With r2SCAN, we obtain for a (110) slab of tetragonal Ni8P (I4/mmm) (10.3-Å-thick slab) a total magnetic moment per atom of 0.45 μB per atom.